crystal & symmetry & case & theory & remark & result \\
\hline
ZnIn$_{3}$AsTe$_{4}$ & No. 1 & - & r²SCAN + SOC & - & VB split-off energy 0.73 eV; magnitude of the valence-band spin splitting 0.00 meV; spin-splitting parameter α of the valence band 0.10 eV Å; spin splitting Δ$_{CB}$ 0.00 meV; coefficient α of the linear-in-k spin splitting in the conduction band 0.22 eV Å \\
Ca$_{3}$PdPt$_{8}$ & No. 166 & - & r²SCAN & - & average Bader volume of Ca 13.0 Å³; average Bader volume of Pd 18.7 Å³; average Bader volume of Pt 20.3 Å³ \\
cubic perovskite AgZnF$_{3}$ & - & - & r²SCAN & - & per-atom electron population of the occupied Ag(4d) states 10; Ag 4d-band center vs. VBM (occupied states) -0.73 eV; per-atom electron population of the occupied Zn(3d) states 9.9; Zn 3d-band center vs. VBM (occupied states) -3.27 eV; per-atom electron population of the occupied F(2p) states 5.8; F 2p-band center vs. VBM (occupied states) -3.31 eV \\
Cs$_{3}$RbTl$_{2}$I$_{6}$ & No. 12 & - & r²SCAN+rVV10 & - & theoretical energy gap 3.8 eV \\
KLiY$_{2}$Se$_{4}$ & No. 63 & - & r²SCAN+rVV10 & - & mean Bader effective charge Q$_{B}$ of K 0.82 e; mean Bader effective charge Q$_{B}$ of Li 0.86 e; mean Bader effective charge Q$_{B}$ of Y 1.97 e; mean Bader effective charge Q$_{B}$ of Se -1.41 e \\
Na$_{2}$Ca$_{3}$NpS$_{6}$ & No. 12 & - & r²SCAN & - & m$_{e}$* (DOS) 7.4 mₑ; effective density of states in the conduction band at 300 K 5.1e+20 per cm³; E(next same-spin CB) − E(lowest CB) 0.05 eV; effective mass (holes) 7.1 mₑ; valence band DOS mass 7.0 mₑ; hole effective density of states (Nv) at 300 K 4.7e+20 per cm³ \\
Nb$_{2}$PTe$_{2}$ & No. 166 & - & r²SCAN+rVV10 & - & bare conduction-electron plasma energy E$_{p}$ 3.51 eV; smallest principal value of unscreened ħω_p 1.23 eV; lowest plasmon frequency 5.13 eV; percentage of solar radiation absorbed by an opaque slab 50 %; visible light transmittance of a 10 nm film 21 %; hyperbolic bandwidth 0.46 eV \\
MgPd$_{3}$Al$_{9}$ & No. 12 & - & r²SCAN & - & average Bader volume of Mg 6.9 Å³; average Bader volume of Pd 27.4 Å³; average Bader volume of Al 13.3 Å³ \\
BOS & No. 1 & - & r²SCAN+rVV10 & - & formation energy -1.5 eV per atom \\
Cu$_{3}$Al & No. 166 & - & r²SCAN & - & real part ε$_{1}$ of the complex permittivity for 633 nm light -10; imaginary part of the dielectric function at 633 nm 5.2 \\
VCrRuSi & No. 216 & Ru-99 Moessbauer spectrometry & r²SCAN & - & Ru isomer shift relative to Ru metal -0.17 mm/s; e²qQ for Ru 0.00 mm/s \\
Ba$_{2}$Mg$_{4}$Ge$_{3}$Bi & No. 115 & - & r²SCAN & - & mean Bader effective charge Q$_{B}$ of Ba 1.22 e; mean Bader effective charge Q$_{B}$ of Mg 1.48 e; mean Bader effective charge Q$_{B}$ of Ge -2.31 e; mean Bader effective charge Q$_{B}$ of Bi -1.43 e \\
half-Heusler NbCoSb & F-43m & - & r²SCAN & - & electronic density of states N(E$_{F}$) with SO coupling 1.15 per eV per atom \\
Sc$_{3}$Zr$_{13}$ & No. 38 & - & r²SCAN & - & average Bader volume of Sc 14.2 Å³; average Bader volume of Zr 25.6 Å³ \\
Zr$_{4}$BTe$_{4}$ & No. 12 & - & r²SCAN & - & average interband contribution to Im(ε) in the 800–2500 nm range 6.7 \\
Cd6PdO8 & Fm-3m & - & r²SCAN & - & splitting of the top two valence bands 0.00 eV \\
CsKPdS$_{2}$ & No. 44 & - & r²SCAN+rVV10 & - & E$_{hull}$ 31 meV/atom; cohesive energy of the solid 3.52 eV per atom; ρ$_{calc}$ 4.29 g cm⁻³ \\
magnetoplumbite-type CaAl$_{12}$O$_{19}$ & - & - & r²SCAN & - & band gap pressure coefficient 27.6 meV/GPa; theoretical V(dE_g/dV) -5.96 eV; theoretical a$_{V}$ (lowest direct gap) -5.96 eV; incompressibility K 216 GPa \\
Mg$_{2}$IrIn & No. 194 & - & r²SCAN & - & bulk elastic modulus 96 GPa \\
YCo$_{2}$Ga$_{3}$ & No. 191 & - & r²SCAN + SOC & - & μ$_{orb}$ of Co (spins ∥ c) 0.080 Bohr magnetons; local orbital moment on Co for spin quantisation along the a axis 0.079 Bohr magnetons \\
Hf$_{2}$Co$_{12}$P$_{7}$ & No. 174 & - & r²SCAN & - & magnetization 0.35 T; spin polarisation at the Fermi level 37 % \\
ScSi & Pnma & - & r²SCAN & - & formation energy -0.9 eV per atom \\
C$_{16}$H$_{20}$CaO$_{12}$P$_{2}$ & No. 2 & - & r²SCAN+rVV10 & - & per-atom electron population of the occupied H(1s) states 0.6; H 1s-band center vs. VBM (occupied states) -5.62 eV; per-atom electron population of the occupied C(2p) states 2.8; C 2p-band center vs. VBM (occupied states) -4.20 eV; per-atom electron population of the occupied P(3p) states 1.2; P 3p-band center vs. VBM (occupied states) -5.41 eV \\
EuPdZn & Pnma & - & r²SCAN & metallic, and in good metals electrons carry most of the heat & bulk-to-shear modulus ratio 3.02; longitudinal speed of sound 3.40 km s⁻¹; transverse wave speed c$_{T}$ 1.63 km s⁻¹; average acoustic velocity 1.83 km s⁻¹; characteristic Debye temperature Θ 198 K; κ$_{L}$,min 0.49 W m-1 K-1 \\